Within HSE12s, CSe2 (P42/mnm) (remark: doubtful) is found to have a hole effective mass (harmonic mean over directions) of 1.065 m_e.